First-principles data

| Crystal | Symmetry | Theory | Volume [A^3/atom] |
|---|---|---|---|
| Mn2Ga2C | P6_3/mmc, No. 194 | DFT (r2SCAN) | 12.6 |
| ordered Mg0.3Zn0.7F2 | P2/m, No. 10 | DFT (r2SCAN) | 11.3 |
| Bi3In3Se8 | R-3m, No. 166 | r²SCAN+rVV10 | 29.9 |
| Sr4LaAsSe4 | I4/mmm | r²SCAN+rVV10 | 30.1 |
| W4O11 | P2/c | DFT (r2SCAN) | 14.3 |
| Ti3Pd2AuBN2 | P2/m, No. 10 | DFT (r2SCAN) | 11.9 |
| ordered Mg0.75Hg0.25S | P-43m, No. 215 | DFT (r2SCAN) | 23.4 |
| K2AgAl13Te20 | P1, No. 1 | r²SCAN+rVV10 | 32.6 |
| SnB3O6 | Pa-3 | DFT-PBEsol | 15.1 |
| Ba2Sr4Cd3Mo3O18 | P-3, No. 147 | r²SCAN+rVV10 | 13.8 |
| Mg35Se | Pm, No. 6 | DFT (r2SCAN) | 22.6 |
| NiB36N36 | C2/m, No. 12 | vdW-DF-cx | 9.0 |